Computed values

DFT (PBEsol) gives a slab cut parallel to the (112̄0) plane of zirconium diboride (~8 Å thick, outermost Zr replaced by Ti) a density of states within about 0.2 eV of the Fermi level of 0.463 states/eV per atom. DFT (PBE) predicts that a neutral Zn vacancy (site 2 of 4) in magnesium zinc oxide MgZn₂O₃ (#156) (36-atom simulation cell) (remark: doubtful: the moment doesn't fit the electron count, so bands are partly filled on this k-mesh) has a net spin moment of the cell of 1.756 μB and a largest spin moment on one atom of 0.346 μB.